[DFT (PBEsol)] Ta2VW3 in Cmmm: mean atomic volume = 15.8 Å^3/atom
[EAM (force field)] Pt4Ag in P-1: mean atomic volume = 15.1 Å^3/atom